Computed values

zinc blende Al0.67Sc0.33N doped with 2.08% Gd on the cation sites (stress-free, one quasi-random Al31Sc16GdN48 cell) was studied in r2SCAN+rVV10 (remark: not checked against measurements), where its a-axis lattice constant equals 4.550 Å.

Within HSE06-D3(BJ)//r2SCAN+rVV10, the etch step (*O)2SiF2 + HF(g) + NH3(g) → (*O)SiF3 + *OH + NH3(g) (HF breaking the Si-O back bond, with NH3 as the proton's relay) on a-SiO2 with 4.1 F atoms/nm² (at the Si that starts bonded to F at 1.56, F at 1.58, O at 1.60 and O at 1.61 Å, whose 1.61 Å bond breaks, 1.45 nm² cell) (remark: r2SCAN+rVV10 missed its lab check on barriers; a barrierless path may exist; a higher saddle may lie on the way; one patch of a glass that a learned potential made; one site of one small amorphous model; the saddle covers only a later part of the step; the saddle covers only part of the step; the surface is metastable, as it has a lower form) is found to have an energy barrier for the back reaction from the adsorbed product complex of 0.10 eV.

Within PBEsol ΔSCF on r2SCAN+rVV10 geometries, an O atom (in CO2; bonded to C; accepting an H bond from O) of reacted CO2 (turned into CHO3 (with OH from the slab, on Hf)) on amorphous HfO2 with a surface OH density of 6.7 nm⁻² (coverage 0.84 per nm²) (remark: its lab check passed, but had no case like this; one small patch, and a learned potential made the glass; other products may be lower) is found to have an E_B(O 1s) (adsorbate-free surface E_vac = 0, calibrated to one experimental line) of 535.92 eV and an O 1s chemical shift referenced to the substrate's own O 1s line of 1.41 eV.

germanium monotelluride (space group R3m) (polar rhombohedral structure, in tension along [0001], other stresses relaxed) was studied in GGA-PBEsol (remark: the same calculation in r2SCAN missed its lab check; the functionals may not fail in the same way), where its ideal strength in tension (first peak of the true stress vs. strain curve) equals 3.16 GPa.

Within LAK on r2SCAN geometries, an O atom (bonded to 4 In; 3.07 Å from the defect) at interstitial H (charge +1; as a hydroxyl; nearest metals In at 2.6 Å, In at 2.6 Å, In at 2.6 Å, In at 3.1 Å and In at 3.5 Å) in am-In2O3 (remark: such values missed their lab check; a learned potential made the glass) is found to have an electric quadrupole coupling constant C_Q of the O-17 nucleus of -2.17 MHz.

PbNbS2 (space group P63/mmc) (r2SCAN structure) was studied in r²SCAN, where its average Fermi velocity equals 9.12 ×10⁵ m/s.

Within PBEsol ΔSCF on r2SCAN+rVV10 geometries, a surface In atom (bonded to 4 O, and to Cl of the adsorbate; 1.2 Å below the adsorbate-free surface's top heavy atom) beside intact adsorbed HfCl4 on bare a-InGaZnO4 surface (coverage 0.86 per nm²) (remark: its lab check passed, but had no case like this; one small patch, and a learned potential made the glass; its calibration, in a metal, may not carry over) is found to have an E_B(In 3d5/2) (adsorbate-free surface E_vac = 0, calibrated to one experimental line) of 450.49 eV.

Within rev-vdW-DF2//r2SCAN+rVV10, the reaction RuCpEt(CO)2 → Ru(C5H5)(CO)2* + Et* (RuCpEt(CO)2 = dicarbonyl(cyclopentadienyl)(ethyl)ruthenium) on hydroxylated (-111) surface of monoclinic ZrO2, with 4.5 bridging OH groups per nm² (1.33 nm² cell) (remark: r2SCAN+rVV10 missed its lab check on barriers; a higher saddle may lie on the way; a lower path may exist; the saddle covers only part of the step) is found to have an activation energy from the adsorbed state of 1.99 eV and a TS energy relative to separated reactants of 1.27 eV.

Within RPBE on rescaled rev-vdW-DF2 geometries, O in place of one Ni atom in the top plane of the ferromagnetic Ni(100) surface (O relaxes off the site) (remark: the same calculation in rev-vdW-DF2 missed its lab check on pure metals) is found to have a substitutional defect formation energy E_f (μ_O from gas-phase H2O minus H2, μ_Ni from the ferromagnetic elemental solid) of 0.47 eV and a segregation energy E_seg with respect to the same type of site at a depth of 5.2 Å (negative if this site is favoured) of -2.83 eV.

The reaction Si-O + HF → Si-F + H-O of one molecule with one Si-O bond in low-k organosilicate glass (SiCOH) with a 1:1 CH3:Si ratio (Si22C22O33H66 supercell) (at one 1.63 Å bond picked for a low product, with the attacked Si bonded to 3 O and 1 C, and the leaving O to 2 Si at an angle of 135° to the bond) was studied in PBE0-D3(BJ) on r2SCAN+rVV10 geometries (remark: the glass is a bond-switching model), where its calculated gamma-point energy gap of the simulation cell before exposure to the molecule equals 7.66 eV, its calculated cell bandgap at the Γ point with the molecule adjacent, prior to reaction equals 7.64 eV, its calculated E_LUMO − E_HOMO at Γ for the TS cell equals 7.64 eV and its calculated E_g(Γ) of the product cell equals 7.63 eV.

Within r²SCAN, a substitutional W impurity at the Ga site in zinc-blende gallium(III) phosphide (space group F-43m) (net spin 2 μB at charge +1 and 1 μB at charge 0) (remark: such values missed their lab check) is found to have a reorganization energy in charge state +1, from the optimized geometry of charge state 0 of 0.08 eV, a Huang–Rhys factor S for relaxation in charge state +1 from the geometry of charge state 0 of 3.0, an effective mode energy in charge state +1, one-dimensional +1/0 configuration coordinate of 23 meV, a reorganization energy in charge state 0, from the optimized geometry of charge state +1 of 0.08 eV, a Huang–Rhys factor S for relaxation in charge state 0 from the geometry of charge state +1 of 3.0 and an effective mode energy in charge state 0, one-dimensional +1/0 configuration coordinate of 23 meV.

Within HSE06 on r2SCAN geometries, a Zn atom (bonded to 4 O; 3.98 Å from the defect) at an O vacancy holding one H (charge +1; as H on metal; the missing O was bonded to 1 In, 1 Ga and 1 Zn; nearest metals Ga at 1.6 Å, Zn at 2.0 Å, In at 2.4 Å, Zn at 3.5 Å and Zn at 3.7 Å) in amorphous In-Ga-Zn oxide (In:Ga:Zn = 2:1:2) (remark: such values missed their lab check; a learned potential made the glass) is found to have a zinc-67 quadrupolar coupling C_Q of -23.2 MHz.